{"formula": "ZrTi2V2N5", "sg": "R-3m", "xc": "r²SCAN", "DOS within ~0.4 eV of E_F [states/eV per atom]": 0.570}
{"formula": "MoOCl3", "sg": "P21/c", "case": "neutral chlorine monovacancy (V_Cl) (site 2 of 3), supercell of 40 atoms", "xc": "rVV10", "calculated largest gap near E_F [eV]": 0.717, "calculated E_gap (HOMO-LUMO) [eV]": 0.717}
{"formula": "HfAgCuIn", "sg": "F-43m", "case": "(110) surface, 6.9 Å film", "xc": "optB88-vdW", "remark": "doubtful: it includes the strain energy of another functional's geometry", "surface energy per unit area [J m-2]": 1.31}
{"formula": "Cu2CdGeSe2Te2", "sg": "C2", "case": "substitutional iron on the germanium site (Fe_Ge), on 1 of 4 sublattice sites", "xc": "PBEsol", "remark": "doubtful: the moment doesn't fit the electron count, so bands are partly filled on this k-mesh", "total spin moment m_s of the cell [μB]": 3.834, "largest on-site spin moment [μB]": 3.037}
{"formula": "Cu2ZnSnSe4", "sg": "I-42m", "case": "substitutional aluminum on the copper site (Al_Cu), on 1 of 8 sublattice sites", "xc": "r²SCAN", "cell length a [Å]": 5.765, "lattice parameter c [Å]": 11.40, "doped-site bond distance d_avg, averaged over the 4 nearest neighbours [Å]": 2.425, "change in average atomic volume [%]": 2.387}
{"formula": "GeSiC3", "sg": "R-3m", "case": "substitutional aluminum on the silicon site (Al_Si), on 1 of 8 sublattice sites", "xc": "HSE06", "calculated largest gap near E_F [eV]": 0.846, "calculated E_gap (HOMO-LUMO) [eV]": 0.000}
{"formula": "Hg4Mg6S2TeSe7", "sg": "Pm", "xc": "PBEsol", "formation energy per atom [eV per atom]": -0.79}
{"formula": "InGa3N2As2(010) surface", "sg": "Cm", "case": "slab thickness = 9.0 Å", "xc": "r²SCAN", "surface energy per unit area [J m-2]": -0.16}